First-principles data

At the r2SCAN+rVV10 level, the etch step (*N)2(*NH)SiF + HCl(g) + NH3(g) → (*N)2SiClF···*NH2 + NH3(g) (HCl adding across the Si-N back bond (to *NH), with NH3 as the proton's relay) on β-Si3N4(0001) with 6.0 NH2 and 6.0 NH per nm² (1.50 nm² cell) (remark: not checked against measurements; a proton is already shared or passed in the adsorbed state) shows a co-adsorption energy of the two reactant molecules (negative if bound) of -1.74 eV.

According to r2SCAN+rVV10, the etch step (*O)2SiF2 + HF(g) + NH3(g) → (*O)SiF3 + *OH + NH3(g) (HF breaking the Si-O back bond, with NH3 as the proton's relay; once the site has reacted with 2 HF) on adsorbate-free α-quartz SiO$_2$(0001) terminated by siloxane bridges (simulation box with 1.44 nm² in-plane area) (remark: not checked against measurements) has a co-adsorption energy of the two reactant molecules (negative if bound) of -1.19 eV, an energy of the separated products relative to the separated reactants of -0.41 eV, a ΔE on going from isolated reactants to isolated products at the preferred site among those tested of -0.61 eV and a final-state energy relative to the separated reactants (products still adsorbed) of -1.23 eV.